Calculated properties

mBJ run on HfGe₂SiO₈ (No. 5) (remark: doubtful) finished: hole effective mass (harmonic mean over directions) = 5.234 m_e
DFT (PBE) run on Cs2LiGaCl6 (R-3m) finished: hole effective mass (harmonic mean over directions) = 1.658 m_e
DFT (PBEsol) run on ScBi₂GaO₆ (No. 148), under biaxial strain of -3% in the (0001) plane, other dimensions fixed (remark: doubtful) finished: hole effective mass (harmonic mean over directions) = 1.460 m_e
PBE+D3(BJ) run on 2H delafossite AgAlO₂, +1% equibiaxial strain in (0001) (remark: doubtful) finished: hole effective mass (harmonic mean over directions) = 2.381 m_e
DFT (PBEsol) run on GeSi₂N₄ (No. 6), -0.75% equibiaxial strain in (100) (remark: doubtful) finished: hole effective mass (harmonic mean over directions) = 1.259 m_e
DFT (PBE) run on InAl₃P₂As₂ (No. 6), +2.4% equibiaxial strain in (001) finished: hole effective mass (harmonic mean over directions) = 0.198 m_e, strain energy per atom = 12.07 meV atom⁻¹, ⟨σ∥⟩ (tension positive) = 3.330 GPa
rev-vdW-DF2 run on Ga₄Se₃S (No. 156), shear strain of +1.2% between the [112̄0] and [0001] directions finished: hole effective mass (harmonic mean over directions) = 0.240 m_e, strain energy per atom = 0.092 meV atom⁻¹, stress in shear = 0.112 GPa
optB88-vdW run on PbZnSe₂ (No. 156) finished: hole effective mass (harmonic mean over directions) = 0.458 m_e, elastic stiffness coefficient c11 = 56.81 GPa, elastic stiffness coefficient c12 = 24.18 GPa, elastic stiffness coefficient c13 = 19.88 GPa, elastic stiffness coefficient c33 = 48.50 GPa
DFT (PBEsol) run on ScAlSi2O7 (C2) (remark: doubtful) finished: hole effective mass (harmonic mean over directions) = 2.721 m_e
DFT-LDA run on Cd2ZnCl6 (C2/m), +1.6% biaxial strain in the (010) plane (remark: doubtful) finished: hole effective mass (harmonic mean over directions) = 1.838 m_e
TPSS run on Ba₃ZrPbSnO₉ (No. 38) finished: hole effective mass (harmonic mean over directions) = 1.232 m_e
GLLB-SC run on GeC₃O₈ (No. 5), +1.5% equibiaxial strain in (001) finished: hole effective mass (harmonic mean over directions) = 2.356 m_e
DFT (PBEsol) run on InGaAl₂S₆ (No. 146) finished: hole effective mass (harmonic mean over directions) = 0.632 m_e
AM05 run on K2TlBiCl6 (Fm-3m) finished: hole effective mass (harmonic mean over directions) = 0.199 m_e
DFT-LDA run on KO₃Cl (No. 62) (remark: doubtful) finished: hole effective mass (harmonic mean over directions) = 7.485 m_e
rev-vdW-DF2 run on Al₂B₂N₃As (No. 25), under 4 GPa (remark: doubtful) finished: hole effective mass (harmonic mean over directions) = 1.086 m_e
r2SCAN meta-GGA run on LiBPbO4 (I-4) finished: hole effective mass (harmonic mean over directions) = 2.627 m_e
r2SCAN meta-GGA run on SnZnSe₂, two-dimensional structure finished: hole effective mass (harmonic mean over directions) = 0.769 m_e
DFT (PBEsol) run on Na₂TiMoO₆ (No. 146), +3% equibiaxial strain in (0001) (remark: doubtful) finished: hole effective mass (harmonic mean over directions) = 2.111 m_e
mBJ run on TiSi₄C₅ (No. 160) finished: hole effective mass (harmonic mean over directions) = 0.786 m_e
PBE+D3(BJ) run on Al₅P₂As₃ (No. 160), -1% equibiaxial strain in (0001) finished: hole effective mass (harmonic mean over directions) = 0.300 m_e, strain energy per atom = 2.425 meV atom⁻¹, ⟨σ∥⟩ (tension positive) = -1.803 GPa
DFT (PBE) run on HfZrSiGeTe8, sheet, -1% uniaxial strain along a shortest lattice vector finished: hole effective mass (harmonic mean over directions) = 0.197 m_e, strain energy per atom = 0.779 meV atom⁻¹, uniaxial stress (tension positive) = -0.684 N/m
DFT (PBE) run on CdZnS₂ (No. 156) finished: hole effective mass (harmonic mean over directions) = 0.492 m_e
GFN1-xTB (tight binding) run on Si₈CGe₇ (No. 5), -0.75% equibiaxial strain in (001) (remark: doubtful: the gap is so narrow that the bands may be inverted) finished: hole effective mass (harmonic mean over directions) = 0.258 m_e